DFT results

Compound  Functional  Transition-state energy relative to the adsorbed reactant [eV]  Apparent activation energy relative to the gas-phase reactant [eV]
elementary step CH$_{3}$Br* + * → CH$_{3}$* + Br* on Mo(111)  RPBE//rev-vdW-DF2  0.21  0.15